First-principles data

| Compound | Symmetry | System | Theory | Result |
|---|---|---|---|---|
| MgAlGe | Pnma | - | DFT-r2SCAN | net moment 0.0 μB/atom |
| MgBeSi | P-6m2 | - | DFT-PBEsol | calculated band gap 0.0 eV |
| cubic AlCa$_3$N | Pm-3m, no. 221 | - | DFT-r2SCAN | volume 23 Å³/atom |
| ZnV2TeO8 | P-4 | wavelength: 1064 | at 1064 nm, r2SCAN carried to HSE06's gap by Miller's rule | phase-matched effective d at 1064 nm in the best direction 3.96 pm/V; phase-matched d²/n³ at 1064 nm 2.76 pm²/V²; powder's d at 1064 nm 3.87 pm/V; largest d for like polarisations at 1064 nm 5.29 pm/V |
| trigonal CaMg$_2$Sb$_2$ | P-3m1, no. 164 | - | DFT-r2SCAN | mean electron mass 0.33 m_e |
| hexagonal MoTe$_4$W | P-6m2, no. 187 | - | optB86b-vdW | volume 25 Å³/atom |
| SbTeBr | Pnma | - | r2SCAN+rVV10 | volume 33 Å³/atom |
| cubic CuPt$_2$Zn | Fm-3m, no. 225 | - | DFT-PBEsol | volume 14 Å³/atom |
| β-PbO | Pbcm | - | DFT-r2SCAN | mean electron mass 0.40 m_e |
| rock-salt ScSb | Fm-3m | - | DFT-PBEsol | ratio of the highest to the lowest resistivity by direction 1.00; phonon-limited resistivity at 300 K along the best direction 15.21 μΩ cm; resistivity at 300 K of a square wire 8 nm wide 47.0 μΩ cm |
| rhombohedral Ag$_2$AlIO$_6$ | R3, no. 146 | - | DFT-r2SCAN | highest vibration at Γ, without the longitudinal shift 680 cm⁻¹; frequency of the strongest infrared line 533 cm⁻¹; share of the strongest infrared line in the strength of all 46 %; strength of the strongest infrared line 2531 km/mol per formula unit; strength per volume of all the infrared lines 43.35 km/mol per Å³ |
| LuNi2Ge2 | I4/mmm | - | DFT-r2SCAN | root-mean-square Fermi velocity 5.05 10⁵ m/s |
| RbSrBeF5 | P3m1 | - | DFT-r2SCAN | net moment 0.0 μB/atom |
| rhombohedral N$_4$TiZr$_3$ | R-3m, no. 166 | - | DFT-r2SCAN | density 6.85 g/cm³; energy above competing phases 36 meV/atom; states at Fermi level 0.34 per eV per atom |
| PaZrPt4 | I4mm | - | DFT-r2SCAN | net moment 0.0 μB/atom |
| monoclinic Cr$_2$NiSSe$_3$ | Cm, no. 8 | - | DFT-r2SCAN | volume 18 Å³/atom |